Computed values

aluminum antimonate (space group P2/c, #13), F_i
functional: r2SCAN, against HSE06's band edges
donor level below the CBM: 1.86 eV
acceptor level position above Ev: 2.48 eV
trap depth of the deepest defect level, relative to the nearest band edge: 1.86 eV

scheelite-type dysprosium niobate, Zr_Nb
functional: r2SCAN, against HSE06's band edges
remark: 4f levels left out
donor level below the CBM: 4.59 eV
trap depth of the deepest defect level, relative to the nearest band edge: 0.97 eV
acceptor level position above Ev: 0.97 eV

BeAl2SbAsTe (space group P3m1, #156), H_i
functional: r2SCAN+rVV10, against HSE06's band edges
donor level below the CBM: 1.16 eV
ΔE_form(H_i, q = +1) at the VBM: 1.64 eV

Ge7S3 (space group P-3, #147), H_i
functional: r2SCAN, against HSE06's band edges
donor level below the CBM: 0.22 eV
acceptor level position above Ev: 0.77 eV
trap depth of the deepest defect level, relative to the nearest band edge: 0.22 eV
ΔE_form(H_i, q = +1) at the VBM: 0.79 eV